Computed values

r2SCAN on r2SCAN+rVV10 geometries gives one Xe atom in organosilica glass (SiCOH) with equimolar CH3 and Si (model composition Si22C22O33H66) (remark: not checked against measurements; the glass is a bond-switching model) a median over 5 cells of the minimum solution energy (relative to the free gas, negative if bound) of 0.15 eV.

r2SCAN predicts that B at the Σ7 symmetric tilt GB with (321) boundary plane and [-111] rotation axis in fcc Ir (0.83 nm² per solute atom) (remark: not checked against measurements) has a free-surface segregation energy of an interstitial solute in bulk iridium (Ir), solute at its post-cleavage position without relocation (negative if favourable) of -1.72 eV.

transition-state theory on rev-vdW-DF2//r2SCAN+rVV10 predicts that the reaction Mo(cht)(CO)3 → Mo(cht)(CO)2* + CO (Mo(cht)(CO)3 = tricarbonyl(cycloheptatriene)molybdenum) at a full inhibitor layer of butanal (bound by butanal → C4H8O*; 0.9 per nm²) on amorphous Si3N4 with 4.3 NH2 and 4.3 NH per nm² (1.16 nm² cell, gas at 10 Pa) (remark: not checked against measurements; its edge-sharing tetrahedra may be unusually reactive; one patch of a glass that a learned potential made; the slab has a lower form; with estimated vibrations) has an activation energy from the local Arrhenius slope for gaseous product desorption at 250 °C of 0.12 eV and a log10 of the rate coefficient for desorption of the gaseous product in s⁻¹ at 250 °C of 12.5.

r2SCAN gives substitutional Zr on the Rh site at the (111) intrinsic stacking fault in cubic Rh (elemental rhodium) (space group Fm-3m, no. 225) (remark: this method missed its lab check) a change in fault energy per 1% of sites, estimated for a dilute random solid solution of -19.5 mJ/m².

HSE06 gives a Re atom occupying a Si lattice site in quartz (silicon(IV) oxide) (space group P3_221, no. 154) (charge -1, spin 2, about C2 symmetry, nucleus: O with 1 Si at 1.57 Å and 1 Re at 1.95 Å, 1.95 Å from the atom with the most spin, mean of 2 alike) (remark: the ground state is unsure) a PAW-sphere p spin population of the atom of 0.067 electrons.

r2SCAN+rVV10 on rescaled rev-vdW-DF2 geometries predicts that hafnium substituted for one ruthenium atom 0.2 Å beneath the CsCl-type RuSi(110) surface terminated by both ruthenium and silicon (remark: the same calculation in rev-vdW-DF2 missed its lab check on pure metals) has a Hf-for-Ru substitution energy vs. solid hafnium and ruthenium of -0.16 eV and a segregation energy ΔE_seg referenced to a like site 4.2 Å beneath the surface (negative values favour this site) of -2.17 eV.

BEEF-vdW on rev-vdW-DF2 geometries predicts that an ordered monolayer of the phosphonic acid C10H6F17O3P (R-PO(OH)2 → RPO3H* + ½ H2, R = 1H,1H,2H,2H-perfluorodecyl) on clean Mo(110) (grafting density 2.86 molecules/nm², 1 per simulation cell) (remark: this kind of calculation missed its lab check; such changes were mostly too negative) has a ΔWF upon coating of -0.72 eV.

LDA gives wurtzite Al0.83Sc0.17N doped with 16.7% Ga on the cation sites (zero pressure, one Al32Sc8Ga8N48 SQS) (remark: the same calculation in r2SCAN+rVV10 missed its lab check) an electromechanical coupling coefficient k_t² of 11.2 %.

LAK gives NaCl-type tin monoarsenide (DFT-r2SCAN optimised crystal structure) a Fermi velocity averaged over the Fermi surface of 15.2 ×10⁵ m/s.

rev-vdW-DF2 gives the reaction Ti(CH3)2* → Ti(CH3)* + CH3* on Si-terminated TiSi(210) (axes b < c < a) a dTS(Ti-C), breaking bond of 3.02 Å, an absolute value of the transition-state imaginary frequency, frozen slab of 125 cm-1, a total net Bader charge of the adsorbed species in the TS geometry of -0.32 e and an E_ZPE(TS) − E_ZPE(IS) of 0.01 eV.

r2SCAN+rVV10 gives WF6 adsorbed on bare TiN(111), ending in Ti (coverage 1.08 per nm², reacted: split into WF4 (on Ti) and 2 × F (on Ti), 2 W-F bonds opened) (remark: this method missed its lab check; the slab's magnetism is unchecked; the slab's magnetism is probably much exaggerated; other products may be lower) an energy of reactive adsorption from the gas phase, negative for exothermic adsorption of -7.34 eV.

ωB97X-D3(BJ) gives gaseous BiBr3⁺ (doublet, cation of: bismuth tribromide) a Bi Hirshfeld charge of 0.75 e, a lowest Hirshfeld partial charge on any Br atom of -0.01 e, a max. Hirshfeld charge on one Br atom of 0.13 e, a spin population (Hirshfeld) of the bismuth atom of -0.01, a min. Hirshfeld spin on one Br atom of -0.01 and a highest Hirshfeld spin population among the bromine atoms of 0.51.

r2SCAN+rVV10 gives a 4-atom nickel nucleus on the clean AlN(10-10) surface (most stable 3D or vertical isomer) a minimum Ni–Ni distance within the cluster of 2.27 Å, a d_min to surface N of 1.90 Å, a Σq_Bader over the cluster atoms of -0.44 e, a μ_spin(cluster), Hirshfeld of 0.0 μ_B and a cluster–support adhesion energy, E_adh (gas-phase cluster fixed in the adsorbed geometry as reference, positive for binding) of 7.74 eV.

PBEsol on HSE06 geometries gives a C atom occupying an O lattice site in ferroelectric orthorhombic hafnium(IV) oxide (charge -1, spin 1/2, on the O site with 4 Hf at a mean 2.18 Å, about C1 symmetry, nucleus: Hf with 6 O at 2.04 to 2.28 Å and 1 C at 2.19 Å, 2.19 Å from the atom with the most spin) (remark: the electron may be partly the host's own) a ∫(ρ↑ − ρ↓) dV over the atom's Voronoi cell of 0.060 electrons.

LC-ωPBE-D3(BJ)/SMD//B3LYP-D4 predicts that the aqueous cleavage of the Si-N bond of Si(OH)3-N(SiH3)2 (a cluster model of silicon nitride) by NH2O⁻ (3 further explicit waters, etchant at 1 mol/L, associative path) (remark: this method missed its lab check; ωB97M-V's Si-N barriers are far below those from measured etch rates) has a maximum Gibbs energy rise from the reactants or any minimum to a later transition state at 25 °C of 80.1 kJ/mol and a log₁₀(k_TST/s⁻¹) per bond (25 °C, [etchant] = 1 M) of -1.2.

B2GP-PLYP-D3(BJ)//ωB97X-D3(BJ) gives the gas-phase dissociative electron attachment e⁻ + CHFBrI → CHBrI⁻ + F (remark: not checked against measurements) a minimum energy thermochemically required for the reaction at 0 K of 2.70 eV.

LDA predicts that (Sc, F) co-doped rutile TiO2 with 1 Sc replacing Ti and 1 F replacing O in 8 formula units (stress-free orthorhombic cell (Imm2), most stable ordering examined, axes of the rutile prototype with a ≤ b) (remark: the same calculation in r2SCAN+rVV10 missed its lab check; undoped rutile TiO2 comes out much too soft) has a frequency of the soft mode polarized along a of 94 cm-1, a soft phonon frequency for polarization along b of 94 cm-1, a soft-mode frequency ωs in the c direction of 137 cm-1, a relative contribution of the soft mode to the lattice dielectric constant along a of 0.17, a b-axis soft-mode contribution normalized to the b-axis ionic dielectric constant of 0.17 and a relative contribution of the soft mode to the lattice dielectric constant along c of 0.16.

ωB97M-V//ωB97X-D3(BJ) predicts that the gas-phase dissociation SiH(NH2)2 → Si(NH2)2 + H (remark: not checked against measurements) has a BDE at 0 K of 1.56 eV.

HSE06 on r2SCAN geometries predicts that an O atom (bonded to 2 In and 1 Ga at 1.80 to 2.16 Å) in In-Ga-Zn oxide (amorphous, 10:1:1 metal atomic ratio) (quenched sample no. 4, free of defects) (remark: such values missed their lab check; a learned potential made the glass) has a ¹⁷O quadrupolar coupling constant C_Q of 5.05 MHz.

r2SCAN+rVV10 gives a vacancy of B beside a vacancy of N in free-standing monolayer h-BN (remark: the conduction band edge is a weakly bound state; such values missed their lab check) a (0/−) defect level below the bottom of the conduction band of 2.89 eV.

ωB97X-D3(BJ) predicts that the reactant complex of the gas-phase ligand exchange HfCl4 + SiH3N(CH3)2 → Hf(N(CH3)2)Cl3 + SiH3Cl (singlet) has a Hf-Cl bond length (bond that breaks during the reaction) of 2.36 Å, a Mayer bond order for the hafnium–chlorine bond that undergoes cleavage in the reaction of 1.02, a Si-N bond length (bond that breaks during the reaction) of 1.80 Å, a Mayer bond order for the silicon–nitrogen bond that undergoes cleavage in the reaction of 0.84, a Hf-N internuclear distance for the bond formed in going from reactants to products of 2.42 Å and a Mayer bond index of the Hf-N bond that the reaction creates of 0.37.

HISS + transition-state theory with a kT/h prefactor gives an N dangling bond with three Ga back bonds close to the interface of SiO2 on (1-100) GaN (0.7 Å into the GaN from interface 2, total charge 0, reaction: N• + H2 → N-H + H) (remark: one path at one site in one model; not checked against measurements) a log10(k_forward [s⁻¹]), ZPE included, at 125 °C of 9.4, a log10(k_forward [s⁻¹]), ZPE included, at 400 °C of 11.1, a log10 of the ZPE-corrected reverse rate constant in s⁻¹ at 125 °C of 3.9 and a log10 of the ZPE-corrected reverse rate constant in s⁻¹ at 400 °C of 7.8.

LAK ΔSCF on r2SCAN geometries gives a Zn atom (with a share of the trapped electrons; neighbours O at 2.00, 2.02 and 2.05 Å; nearest metal Zn at 2.51 Å; 1.75 Å from the defect) at an O vacancy (charge 0; the missing O was bonded to 1 Ga and 3 Zn; nearest metals Zn at 1.7 Å, Zn at 1.8 Å, Ga at 1.8 Å, Zn at 2.6 Å and In at 3.4 Å) in a-InGaZnO4 (remark: not checked against measurements; a learned potential made the glass) a XPS chemical shift ΔEb of the Zn 2p level relative to its mean in the defect-free film of 0.17 eV.

PBEsol on r2SCAN geometries predicts that the I2-type BSF on (0001) in hexagonal CdS (cadmium monosulfide) (space group P6_3mc, no. 186) (ε⊥ = −3% (tension positive), energies as enthalpies at the resulting constant normal stress) has a −eΔφ across the fault, going toward the cation face (φ = electrostatic potential) of -0.097 eV.

PBEsol predicts that the bcc Mo(110) / Lu-terminated C15 Al2Lu(111) junction (listed from the bottom up, matched at 14:4 surface cells, strained by up to 2.9%, close-packed rows parallel) (remark: the same calculation in r2SCAN missed its lab check; an idealized interface) has a Mo/Al2Lu work of adhesion, Mo lower and Al2Lu upper of 3.14 J m-2.

PBE0-D3(BJ)//ωB97X-D3(BJ) gives the abstraction reaction SiCl(CH3)3 + H → SiCl(CH2)(CH3)2 + H2 in the gas phase a ΔrH(298 K) of -1.8 kJ/mol.

RPBE//rev-vdW-DF2 gives SiHF3(a) → SiHF2(a) + F(a) on the Si-terminated (112) face of the tetragonal polymorph of WSi2 an activation barrier relative to the adsorbed reactant of 1.05 eV and a transition-state energy relative to the gas-phase reactant of 1.15 eV.

PBEsol gives wurtzite Zn0.67Mg0.33O with Ce on 2.08% of the cation sites and compensating vacancies on 2.08% of the cation sites (stress-free, one quasi-random Zn30Mg16CeO48 cell, single domain) (remark: the same calculation in r2SCAN+rVV10 missed its lab check) a piezoelectric tensor component d33 of 14.7 pm/V, a piezoelectric tensor component d31 of -6.5 pm/V, a piezoelectric tensor component d15 of -10.5 pm/V and a d33,f with in-plane substrate clamping, along c of 8.06 pm/V.

DD-r2SCAN predicts that a Re atom occupying a Zr lattice site in monoclinic zirconium(IV) oxide (total magnetic moment 2 μB for q = +1 and 3 μB for q = 0) (remark: a lower electronic state was found; such values missed their lab check) has a lattice relaxation energy in charge state +1, starting from the relaxed structure of charge state 0 of 1.42 eV, a Huang–Rhys factor on the q = +1 potential energy surface, starting from the q = 0 structure of 37, an effective vibrational quantum ħΩ at charge +1 along the generalized coordinate Q between charge states +1 and 0 of 34 meV, a lattice relaxation energy in charge state 0, starting from the relaxed structure of charge state +1 of 1.70 eV, a Huang–Rhys factor on the q = 0 potential energy surface, starting from the q = +1 structure of 61 and an effective vibrational quantum ħΩ at charge 0 along the generalized coordinate Q between charge states +1 and 0 of 25 meV.

r2SCAN+rVV10//rev-vdW-DF2 gives the Al3Ti(110) surface reaction AlH3(N(CH3)3) → AlH3 + N(CH3)3 (Al termination, all species adsorbed) (remark: this method puts whole depositions too far uphill) a reaction energy E_rxn, non-interacting separate adsorbates of -0.08 eV.

rev-vdW-DF2 predicts that one Li atom on free-standing monolayer 1H-TaS2 with O in place of one S of the upper face (at the transition state for passing through) has a shortest Li-Ta distance of 2.48 Å and an E_def of the sheet of 2.78 eV.

ωB97M-V//ωB97X-D3(BJ) predicts that the Br⁻ + SiHFBr⁺ ion-pair channel of gas-phase SiHFBr2 under electron impact (remark: not checked against measurements) has a minimum energy thermochemically required for the reaction at 0 K of 8.63 eV.